According to HSE06 ΔSCF on r2SCAN+rVV10 geometries, a C atom (in C8H25HfN4; bonded to 3 H and N; one of 8 alike) of reacted Hf(NMe2)4 (turned into C8H25HfN4 (with H from the slab, on O and Ti)) on hydroxylated anatase TiO2(001), with 4.7 terminal OH per nm² (coverage 0.78 per nm²) (remark: its lab check passed, but had no case like this; the real surface's full reconstruction is left out; other products may be lower) has a C 1s binding energy (referenced to the vacuum level of the adsorbate-free surface, calibrated to one measured line) of 290.70 eV.
At the HSE06 ΔSCF on r2SCAN+rVV10 geometries level, a C atom (bonded to 3 H and Si; one of 3 alike) of intact adsorbed SiMe3(NMe2) on pristine (0001) facet of β-phase Si3N4 (coverage 0.67 per nm²) (remark: its lab check passed, but had no case like this; the surface is metastable, as it has a lower form; at best metastable, as a reacted form is lower) shows a C 1s binding energy (referenced to the vacuum level of the adsorbate-free surface, calibrated to one measured line) of 290.16 eV.
At the RPBE ΔSCF on r2SCAN+rVV10 geometries level, a C atom (in CO; bonded to O, and to Ir of the surface) of reacted COS (split into CO (on Ir) and S (on Ir)) on (111) surface of iridium with 25% of its fcc hollows occupied by oxygen in a 2×2 superstructure (coverage 0.98 per nm²) (remark: its lab check passed, but had no case like this; other products may be lower) shows a C 1s BE (vs. EF, one-point calibration to experiment) of 285.92 eV.
At the r2SCAN ΔSCF on r2SCAN+rVV10 geometries level, a C atom (in C3H9Si; bonded to 3 H and Si; C-Si 1.89 Å; one of 2 alike) of reacted SiMe3Cl (split into C3H9Si (on Ta) and Cl (on Ta)) on TaN(100) (cubic, clean, distorted) (coverage 0.65 per nm²) (remark: its lab check passed, but had no case like this; the thin slab distorts; the surface is metastable, as it has a lower form; the slab is probably too thin, so it may be 0.4 eV off; other products may be lower) shows a C 1s BE (vs. EF, one-point calibration to experiment) of 284.15 eV.
At the PBEsol ΔSCF on r2SCAN+rVV10 geometries level, a C atom (in C5O5W; bonded to O and W; one of 3 alike) of reacted W(CO)6 (split into C5O5W (on Ru) and CO (on Ru)) on Ru(0001)-(2×2) with 0.25 ML of O in hcp sites (coverage 0.99 per nm²) (remark: its lab check passed, but had no case like this; other products may be lower) shows a C 1s BE (vs. EF, one-point calibration to experiment) of 285.79 eV.
According to PBEsol ΔSCF on r2SCAN+rVV10 geometries, a C atom (in C4H10Al; bonded to 2 H, C and Al; one of 2 alike) of reacted AlEt3 (split into C4H10AlCl (with Cl from the slab, with no bond to the surface) and C2H5 (on Si)) on Si(100)-(2×1), with one Cl on each dimer atom (coverage 0.85 per nm²) (remark: its lab check passed, but had no case like this; other products may be lower) has a C 1s binding energy (referenced to the vacuum level of the adsorbate-free surface, calibrated to one measured line) of 288.46 eV.
According to HSE06 ΔSCF on r2SCAN+rVV10 geometries, a C atom (bonded to 3 H and C) of intact adsorbed RuCpEt(CO)2 on a-Al2O3 (7.2 OH/nm²) (coverage 0.90 per nm²) (remark: its lab check passed, but had no case like this; one small patch, and a learned potential made the glass; the surface is metastable, as it has a lower form) has a C 1s binding energy (referenced to the vacuum level of the adsorbate-free surface, calibrated to one measured line) of 289.84 eV.
According to HSE06 ΔSCF on r2SCAN+rVV10 geometries, a C atom (bonded to 3 H and Si; one of 3 alike) of intact adsorbed SiMe3(OEt) on a-HfO2 (6.7 OH/nm²) (coverage 0.84 per nm²) (remark: its lab check passed, but had no case like this; one small patch, and a learned potential made the glass) has a C 1s binding energy (referenced to the vacuum level of the adsorbate-free surface, calibrated to one measured line) of 288.85 eV.
According to r2SCAN ΔSCF on r2SCAN+rVV10 geometries, a C atom (bonded to H, N and C, and to 2 W of the surface) of intact adsorbed pyridine on clean W(110) surface (coverage 0.88 per nm²) (remark: its lab check passed, but had no case like this) has a C 1s BE (vs. EF, one-point calibration to experiment) of 285.22 eV.
According to PBEsol ΔSCF on r2SCAN+rVV10 geometries, a C atom (in CH3; bonded to 3 H, and to 3 Mo of the surface) of reacted SiMe3(NMe2) (split into C4H12NSi (on Mo) and CH3 (on Mo)) on clean Mo(110) surface (coverage 0.89 per nm²) (remark: its lab check passed, but had no case like this; other products may be lower) has a C 1s BE (vs. EF, one-point calibration to experiment) of 284.37 eV.
According to HSE06 ΔSCF on r2SCAN+rVV10 geometries, a C atom (bonded to 3 H and C; one of 6 alike) of gaseous bis(tert-butylimido)bis(dimethylamido)tungsten (W(NtBu)2(NMe2)2) (isolated molecule) (remark: its lab check passed, but lacked some of these elements) has a C 1s binding energy (referenced to the vacuum level, calibrated to one measured line) of 289.88 eV and a XPS chemical shift of C 1s vs. C bonded to 4 H in CH4(g) of -0.96 eV.
According to HSE06 ΔSCF on r2SCAN+rVV10 geometries, a C atom (in C6H16HfN2; bonded to 3 H and N; C-N 1.44 Å) of reacted Hf(NEtMe)4 (split into C6H16HfN2 (on O and Si) and 2 × C3H8N (on Si)) on dried amorphous SiO2, with strained, exposed Si and 1.4 free OH per nm² (coverage 0.69 per nm²) (remark: its lab check passed, but had no case like this; one small patch, and a learned potential made the glass; the surface is metastable, as it has a lower form; other products may be lower) has a C 1s binding energy (referenced to the vacuum level of the adsorbate-free surface, calibrated to one measured line) of 291.32 eV.